RPBE//rev-vdW-DF2 run on reaction TiBr4(g) + 3 SiH3N(CH3)2(g) → TiSi(s) + 3 HN(CH3)2(g) + 2 SiBr2(g) + 3 H2(g) (remark: this method missed its lab check, putting depositions too far uphill) finished: electronic reaction energy = 3.19 eV, reaction free energy with each gas at 1 bar (200 °C) = 0.77 eV, reaction free energy with each gas at 1 bar (300 °C) = 0.27 eV, reaction free energy with each gas at 1 bar (400 °C) = -0.23 eV
optB88-vdW//rev-vdW-DF2 run on reaction 1/2 [Cu(Me-amd)]2(g) → Cu(s) + CH3NCCH2(g) + HCN(g) + 3/2 H2(g), Me-amd: N,N'-dimethylacetamidinate (remark: this method missed its lab check, putting depositions too far uphill) finished: electronic reaction energy = 3.01 eV, reaction free energy with each gas at 1 bar (200 °C) = 0.34 eV, reaction free energy with each gas at 1 bar (300 °C) = -0.11 eV, reaction free energy with each gas at 1 bar (400 °C) = -0.57 eV
optB88-vdW//rev-vdW-DF2 run on the reaction 2 Ni(PF3)4(g) + 3/2 [Al(N(CH3)2)3]2(g) → Ni2Al3(s) + 8 PF3(g) + 9 CH3NCH2(g) + 9/2 H2(g) (remark: this method missed its lab check, putting depositions too far uphill) finished: electronic reaction energy = 17.16 eV, reaction free energy with each gas at 1 bar (200 °C) = 1.42 eV, reaction free energy with each gas at 1 bar (300 °C) = -1.40 eV, reaction free energy with each gas at 1 bar (400 °C) = -4.20 eV
rev-vdW-DF2 run on the reaction Co(Me-amd)2(g) + 3/2 chd(g) → Co(s) + 13/2 C2H4(g) + 4 HCN(g), Me-amd: N,N'-dimethylacetamidinate, chd: 1,3-cyclohexadiene (remark: this method missed its lab check, putting depositions too far uphill) finished: electronic reaction energy = 7.68 eV, reaction free energy with each gas at 1 bar (200 °C) = 0.91 eV, reaction free energy with each gas at 1 bar (300 °C) = -0.34 eV, reaction free energy with each gas at 1 bar (400 °C) = -1.59 eV
RPBE//rev-vdW-DF2 run on reaction Ru(C2H5)Cp(CO)2(g) + 71/12 O3(g) → Ru(s) + 9 CO2(g) + 13/4 H2(g) + 7/4 H2O(g) (remark: this method missed its lab check, putting depositions too far uphill) finished: electronic reaction energy = -44.60 eV, reaction free energy with each gas at 1 bar (200 °C) = -49.09 eV, reaction free energy with each gas at 1 bar (300 °C) = -49.97 eV, reaction free energy with each gas at 1 bar (400 °C) = -50.84 eV
r2SCAN+rVV10//rev-vdW-DF2 run on reaction MoF6(g) + 7 Si2Cl6(g) → MoSi2(s) + 21/2 SiCl4(g) + 3/2 SiF4(g) (remark: this method missed its lab check, putting depositions too far uphill) finished: electronic reaction energy = -9.07 eV, reaction free energy with each gas at 1 bar (200 °C) = -11.18 eV, reaction free energy with each gas at 1 bar (300 °C) = -11.57 eV, reaction free energy with each gas at 1 bar (400 °C) = -11.94 eV
RPBE//rev-vdW-DF2 run on reaction Co(CO)4(g) + SiHCl3(g) + H2(g) → CoSi(s) + 4 CO(g) + 3 HCl(g) (remark: this method missed its lab check, putting depositions too far uphill) finished: electronic reaction energy = 3.23 eV, reaction free energy with each gas at 1 bar (200 °C) = 0.51 eV, reaction free energy with each gas at 1 bar (300 °C) = -0.01 eV, reaction free energy with each gas at 1 bar (400 °C) = -0.53 eV
r2SCAN+rVV10//rev-vdW-DF2 run on reaction 1/2 [CoCl2]2(g) + 5/4 Si2H6(g) → CoSi2(s) + 1/2 SiCl4(g) + 15/4 H2(g) (remark: this method missed its lab check, putting depositions too far uphill) finished: electronic reaction energy = -3.64 eV, reaction free energy with each gas at 1 bar (200 °C) = -4.65 eV, reaction free energy with each gas at 1 bar (300 °C) = -4.83 eV, reaction free energy with each gas at 1 bar (400 °C) = -5.01 eV
r2SCAN+rVV10//rev-vdW-DF2 run on the reaction IrH(PF3)4(g) + 4 N2O(g) → Ir(s) + 4 POF3(g) + 1/2 H2(g) + 4 N2(g) (remark: this method missed its lab check, putting depositions too far uphill) finished: electronic reaction energy = -11.12 eV, reaction free energy with each gas at 1 bar (200 °C) = -13.67 eV, reaction free energy with each gas at 1 bar (300 °C) = -14.14 eV, reaction free energy with each gas at 1 bar (400 °C) = -14.61 eV
optB88-vdW//rev-vdW-DF2 run on reaction Ni(Me-amd)2(g) + 4 O2(g) → Ni(s) + 4 CO2(g) + 4 HCN(g) + 7 H2(g), Me-amd: N,N'-dimethylacetamidinate (remark: this method missed its lab check, putting depositions too far uphill) finished: electronic reaction energy = -9.41 eV, reaction free energy with each gas at 1 bar (200 °C) = -17.21 eV, reaction free energy with each gas at 1 bar (300 °C) = -18.50 eV, reaction free energy with each gas at 1 bar (400 °C) = -19.81 eV
RPBE//rev-vdW-DF2 run on the reaction Ru(acac)3(g) + 2 Al(CH3)3(g) → RuAl(s) + Al(acac)(CH3)2(g) + 5/2 CHCCCH(g) + 4 CO(g) + 21/2 H2(g), acac: acetylacetonate (remark: this method missed its lab check, putting depositions too far uphill) finished: electronic reaction energy = 13.75 eV, reaction free energy with each gas at 1 bar (200 °C) = 1.72 eV, reaction free energy with each gas at 1 bar (300 °C) = -0.28 eV, reaction free energy with each gas at 1 bar (400 °C) = -2.30 eV
r2SCAN+rVV10//rev-vdW-DF2 run on the reaction 3 Al(CH3CH(CH2)CH3)3(g) + Ni(CH2CHCH2)2(g) → NiAl(s) + 2 Al(CH3CH(CH2)CH3)2(CH2CHCH2)(g) + 5 CH3C(CH2)CH3(g) + 5/2 H2(g) (remark: this method missed its lab check, putting depositions too far uphill) finished: electronic reaction energy = 1.69 eV, reaction free energy with each gas at 1 bar (200 °C) = -2.88 eV, reaction free energy with each gas at 1 bar (300 °C) = -3.70 eV, reaction free energy with each gas at 1 bar (400 °C) = -4.52 eV
RPBE//rev-vdW-DF2 run on reaction Rh(hfac)(CO)2(g) + 9/2 H2(g) + 3/2 O2(g) → Rh(s) + CF3CHO(g) + CO2(g) + 3 CO(g) + CH4(g) + H2O(g) + 3 HF(g), hfac: hexafluoroacetylacetonate (remark: this method missed its lab check, putting depositions too far uphill) finished: electronic reaction energy = -7.13 eV, reaction free energy with each gas at 1 bar (200 °C) = -9.39 eV, reaction free energy with each gas at 1 bar (300 °C) = -9.95 eV, reaction free energy with each gas at 1 bar (400 °C) = -10.50 eV
optB88-vdW//rev-vdW-DF2 run on the reaction Mo(CH2CHCH2)Cp(CO)2(g) + 1/5 NH3(g) → Mo(s) + 13/5 CH2CCH2(g) + 1/5 HCN(g) + 2 CO(g) (remark: this method missed its lab check, putting depositions too far uphill) finished: electronic reaction energy = 5.74 eV, reaction free energy with each gas at 1 bar (200 °C) = 2.49 eV, reaction free energy with each gas at 1 bar (300 °C) = 1.89 eV, reaction free energy with each gas at 1 bar (400 °C) = 1.29 eV
rev-vdW-DF2 run on reaction Sc(Me-amd)3(g) + 1/2 Si2H6(g) → ScSi(s) + 3 C2H4(g) + 6 HCN(g) + 6 H2(g), Me-amd: N,N'-dimethylacetamidinate (remark: this method missed its lab check, putting depositions too far uphill) finished: electronic reaction energy = 14.39 eV, reaction free energy with each gas at 1 bar (200 °C) = 3.62 eV, reaction free energy with each gas at 1 bar (300 °C) = 1.73 eV, reaction free energy with each gas at 1 bar (400 °C) = -0.16 eV
RPBE//rev-vdW-DF2 run on reaction Ti(CH3CH(CH3)O)4(g) + 3 [Al(CH3)2Cl]2(g) → Al3Ti(s) + 3 Al(CH3)Cl2(g) + 4 CH3CHCH2(g) + 5/3 CH3CCH(g) + 4 CO(g) + 73/6 H2(g) (remark: this method missed its lab check, putting depositions too far uphill) finished: electronic reaction energy = 20.02 eV, reaction free energy with each gas at 1 bar (200 °C) = 3.70 eV, reaction free energy with each gas at 1 bar (300 °C) = 0.91 eV, reaction free energy with each gas at 1 bar (400 °C) = -1.89 eV
r2SCAN+rVV10//rev-vdW-DF2 run on reaction 5 TiCpCl3(g) + 24 SiH2Cl2(g) → Ti5Si3(s) + 5 CpH(g) + 21 SiHCl3(g) + 11 H2(g) (remark: this method missed its lab check, putting depositions too far uphill) finished: electronic reaction energy = 5.43 eV, reaction free energy with each gas at 1 bar (200 °C) = 1.72 eV, reaction free energy with each gas at 1 bar (300 °C) = 1.03 eV, reaction free energy with each gas at 1 bar (400 °C) = 0.33 eV
RPBE//rev-vdW-DF2 run on overall deposition reaction WCl6(g) + 3/2 Si2H6(g) → W(s) + 3 SiCl2(g) + 9/2 H2(g) (remark: this method missed its lab check, putting depositions too far uphill) finished: electronic reaction energy = 0.32 eV, reaction free energy with each gas at 1 bar (200 °C) = -3.22 eV, reaction free energy with each gas at 1 bar (300 °C) = -3.89 eV, reaction free energy with each gas at 1 bar (400 °C) = -4.56 eV
rev-vdW-DF2 run on reaction Pt(CH3)3Cp(g) + 23 H2O2(g) → Pt(s) + 8 CO2(g) + 30 H2O(g) (remark: this method missed its lab check, putting depositions too far uphill) finished: electronic reaction energy = -72.61 eV, reaction free energy with each gas at 1 bar (200 °C) = -81.81 eV, reaction free energy with each gas at 1 bar (300 °C) = -83.64 eV, reaction free energy with each gas at 1 bar (400 °C) = -85.42 eV
rev-vdW-DF2 run on reaction Ti(C6H6)2(g) + 2 SiCl4(g) + 7 H2(g) → TiSi2(s) + C6H6(g) + 3 C2H4(g) + 8 HCl(g) (remark: this method missed its lab check, putting depositions too far uphill) finished: electronic reaction energy = 5.05 eV, reaction free energy with each gas at 1 bar (200 °C) = 3.35 eV, reaction free energy with each gas at 1 bar (300 °C) = 2.91 eV, reaction free energy with each gas at 1 bar (400 °C) = 2.48 eV
RPBE//rev-vdW-DF2 run on reaction Zr(CH3O)(MeCp)2(CH3)(g) + 4 SiH3Cl(g) → ZrSi2(s) + MeCpH(g) + cyclo[C(CH2)CHCHCHCH](g) + 2 SiCl2(g) + 1/2 C2H4(g) + HCHO(g) + 7 H2(g), MeCpH: 1-methylcyclopentadiene (remark: this method missed its lab check, putting depositions too far uphill) finished: electronic reaction energy = 6.26 eV, reaction free energy with each gas at 1 bar (200 °C) = 0.98 eV, reaction free energy with each gas at 1 bar (300 °C) = 0.02 eV, reaction free energy with each gas at 1 bar (400 °C) = -0.93 eV
r2SCAN+rVV10//rev-vdW-DF2 run on reaction Ni(iPr-amd)2(g) + SiH2Cl2(g) → NiSi(s) + 2 CH3CH(CH3)NCHCH3(g) + 2 CH3CN(g) + C2H2(g) + 2 H2(g) + 2 HCl(g), iPr-amd: N,N'-diisopropylacetamidinate (remark: this method missed its lab check, putting depositions too far uphill) finished: electronic reaction energy = 6.50 eV, reaction free energy with each gas at 1 bar (200 °C) = 0.46 eV, reaction free energy with each gas at 1 bar (300 °C) = -0.62 eV, reaction free energy with each gas at 1 bar (400 °C) = -1.69 eV
rev-vdW-DF2 run on reaction Zr(N(CH3)2)4(g) → Zr(s) + 4 CH3NCH2(g) + 2 H2(g) (remark: this method missed its lab check, putting depositions too far uphill) finished: electronic reaction energy = 6.55 eV, reaction free energy with each gas at 1 bar (200 °C) = 2.55 eV, reaction free energy with each gas at 1 bar (300 °C) = 1.85 eV, reaction free energy with each gas at 1 bar (400 °C) = 1.15 eV
r2SCAN+rVV10//rev-vdW-DF2 run on reaction 2 Ni(dmap)2(g) + SiHCl3(g) + H2(g) → Ni2Si(s) + 2 Hdmap(g) + 2 CH3N(CH3)CH2C(CH3)O(g) + 3 HCl(g), Hdmap: 1-dimethylamino-2-propanol, dmap: 1-dimethylamino-2-propoxide (remark: this method missed its lab check, putting depositions too far uphill) finished: electronic reaction energy = 1.48 eV, reaction free energy with each gas at 1 bar (200 °C) = -1.73 eV, reaction free energy with each gas at 1 bar (300 °C) = -2.36 eV, reaction free energy with each gas at 1 bar (400 °C) = -2.98 eV
RPBE//rev-vdW-DF2 run on reaction Ni(EtCp)2(g) → Ni(s) + 19/2 C(s) + 9/2 CH4(g) (remark: this method missed its lab check, putting depositions too far uphill) finished: electronic reaction energy = -4.84 eV, reaction free energy with each gas at 1 bar (200 °C) = -6.89 eV, reaction free energy with each gas at 1 bar (300 °C) = -7.26 eV, reaction free energy with each gas at 1 bar (400 °C) = -7.62 eV
optB88-vdW//rev-vdW-DF2 run on reaction Ta(N(CH3)2)5(g) + (CH3)2NNH2(g) → TaN(s) + 4 HN(CH3)2(g) + 2 CH3NCH2(g) (remark: this method missed its lab check, putting depositions too far uphill) finished: electronic reaction energy = 0.31 eV, reaction free energy with each gas at 1 bar (200 °C) = -3.05 eV, reaction free energy with each gas at 1 bar (300 °C) = -3.70 eV, reaction free energy with each gas at 1 bar (400 °C) = -4.34 eV
optB88-vdW//rev-vdW-DF2 run on the reaction Hf(CH3O)(MeCp)2(CH3)(g) + SiH4(g) → HfSi(s) + 2 cyclo[C(CH2)CHCHCHCH](g) + HCHO(g) + 3 H2(g) + CH4(g) (remark: this method missed its lab check, putting depositions too far uphill) finished: electronic reaction energy = 5.13 eV, reaction free energy with each gas at 1 bar (200 °C) = 1.44 eV, reaction free energy with each gas at 1 bar (300 °C) = 0.78 eV, reaction free energy with each gas at 1 bar (400 °C) = 0.11 eV